We ran r²SCAN+rVV10 with HSE06 band edges on ThTe(110)/tetragonal BaTiO$_{3}$(100) (remark: this method failed a lab check: a barrier's change between two metals on one substrate) and found that its n-type Schottky barrier height is -0.05 eV and its p-type Schottky barrier height is 3.34 eV.